First-principles data

| formula | space group | case | method | remark | spin density integrated over the atom's Voronoi cell [electrons] |
|---|---|---|---|---|---|
| 4H-SiC | - | silicon-vacancy pair (Si(C)–V(C)), 4H polytype, charge -1, spin 1/2, on the quasi-cubic site of C and the quasi-cubic site of C, about C1 symmetry, nucleus: Si with 4 Si at 2.17 to 2.22 Å, part of the defect, 3.35 Å from the atom with the most spin | PBEsol on HSE06 geometries | - | 0.006 |
| diamond cubic Si | - | boron-gallium pair (B(Si)–Ga(Si)), charge -1, spin 1/2, about C3v symmetry, nucleus: Ga with 1 B at 2.32 Å and 3 Si at 2.42 to 2.43 Å, part of the defect, 2.32 Å from the atom with the most spin | DD-PBE0 on HSE06 geometries | probably depends on the cell's size | 0.084 |
| α-quartz SiO2 | - | gallium dopant on a silicon site (Ga(Si)), charge 0, spin 1/2, about C1 symmetry, nucleus: Si with 4 O at 1.59 to 1.69 Å, 1.69 Å from the atom with the most spin | PBEsol on HSE06 geometries | HSE06, which gave the structure, may spread the hole too far | -0.007 |
| beta-Si3N4 | #176 | iron dopant on a silicon site (Fe(Si)), charge 0, spin 2, about Cs symmetry, nucleus: Si with 4 N at 1.73 Å, 3.05 Å from the atom with the most spin | DD-PBE0 on HSE06 geometries | the ground state is unsure | 0.012 |